As1 Nb1 O2 Sr1 in P4/mmm, tetragonal by MACE-MPA-0 (machine-learned potential) → softest optical mode frequency at q = 0 (negative if unstable) -225.0 cm⁻¹